Simulation summary

With r²SCAN+D3(BJ), we obtain for monoclinic tantalum rhenium selenide (Ta4ReSe10) (Cm) an avg. NN distance at the Re site (6 neighbors) of 2.528 Å.
Calculations on VReSe<sub>3</sub>Te (Pm, #6) with r²SCAN+D3(BJ) yield an avg. NN distance at the Re site (6 neighbors) of 2.591 Å.